compound & symmetry & system & theory & result \\
\hline
MoPt2-type VPt2 & Immm, orthorhombic & -1.5% biaxial strain in the (010) plane & DFT (r2SCAN) & density of states within about 0.2 eV of the Fermi level 0.623 states/eV per atom; mean Fermi velocity 5.188 10⁵ m/s; energy relative to the unstrained cell 7.053 meV/atom; mean in-plane stress, positive in tension -5.321 GPa \\
rhombohedral TiV5C3 & R3, rhombohedral & - & SevenNet-0 (machine-learned potential) & lowest optical phonon at the zone centre (negative if imaginary) 171.1 cm⁻¹ \\